DFT results

According to LAK, Rb2Tl3AgO2S (space group Pmm2, no. 25) (remark: doubtful: it includes the strain energy of another functional's geometry) has an energy of mixing from Rb5AgO2S and Tl5AgO2S in the P4/mmm structure of -28.14 meV/atom. According to OFR2, Y2Al3Si2 (space group C2/m) (remark: doubtful: it includes the strain energy of another functional's geometry) has a formation energy of -0.57 eV/atom. At the r2SCAN+D3(BJ)-ATM level, S_Se (3-fold site) in a sheet of arsenic(III) selenide (1 in every 27 substituted) shows a computed widest gap near the Fermi level of 0.944 eV and a computed gap between filled and empty levels of 0.944 eV. According to r2SCAN+rVV10, a (110) slab of RuRh2NiAl4 (space group P4mm, no. 99) (8.4 Å slab) has a surface energy of 2.37 J/m2. According to B3LYP, LuScTa2O8 (space group P2, no. 3) has a computed band gap of 6.06 eV. At the GGA-PBEsol level, a (001) surface slab of iron difluoride (thickness of about 10 Å, with substitution of the outermost F by Br) shows a mean distance to the nearest neighbour of 2.086 Å, a height between the outermost atoms of 9.889 Å and a distance from a replaced site to the nearest atom of the rest of the film of 2.424 Å. At the MACE-MPA-0 (machine-learned potential) level, a neutral Zr vacancy (next to 6 N) in Zr8In2C3N3 (space group P-3m1) (48-atom cell, from the pure elements) shows a formation energy of 3.14 eV. At the r2SCAN+D3(BJ) level, Ta2W2O11 (space group R-3m) shows a lattice constant a of 5.645 Å and a lattice constant c of 25.18 Å.